First-principles data

Compound  Case  Theory  Remark  Result
decomposition of surface-bound CH$_{3}$CH$_{2}$I to surface-bound CH$_{3}$CHI and H on Rh(111) with 9.9 coadsorbed CO per nm²  simulation cell of 1.01 nm² in the surface plane  harmonic transition-state theory on RPBE//rev-vdW-DF2  the layer rearranges into a higher form than its reference, and a lower one may exist; an adsorbed state may be short-lived  log10 of the backward rate constant in s⁻¹ (300 °C, per site at unit coverages) 10.4
gaseous Zn(OSiH3)  name: (siloxo)zinc  binary-encounter-Bethe (BEB) theory on G0W0 levels//ωB97X-D3(BJ)  this method missed its lab check  peak total electron-impact ionization cross section 8.91 Å²